{"compound": "ZnGeN2", "space_group": "R3m", "method": "vdW-DF-cx", "bulk modulus B0 [GPa]": 157}
{"compound": "NiCu", "space_group": "C2/m", "system": "+3.6% shear strain between [001] and [010]", "method": "GGA-PBEsol", "magnetic moment [μ_B/atom]": 0.13}
{"compound": "ZnO (zinc oxide)", "system": "biaxial ε∥ = -2.4%, (0001) plane", "method": "GGA-PBEsol", "mean biaxial stress (tension positive) [GPa]": -5.312}
{"compound": "half-Heusler TiCoAs", "method": "GGA-PBEsol", "remark": "doubtful", "directionally averaged hole effective mass (harmonic mean) [m₀]": 1.359}
{"compound": "HfGeO4", "space_group": "I41/a", "method": "rev-vdW-DF2", "remark": "doubtful", "directionally averaged hole effective mass (harmonic mean) [m₀]": 3.925}
{"compound": "monoclinic WSeTe", "space_group": "Cm", "system": "biaxial ε∥ = -1.6%, (001) plane", "method": "rVV10", "distance from Te to its farthest first-shell neighbor [angstrom]": 2.769, "lattice strain perpendicular to the (001) planes [%]": 0.609}
{"compound": "tetragonal HgZn2Sn3P6", "space_group": "P-4m2", "method": "PW91", "formation enthalpy [eV per atom]": -0.12}
{"compound": "trigonal MgCdPI", "space_group": "P3m1", "method": "DFT-LDA", "calculated min. direct gap [eV]": 0.332}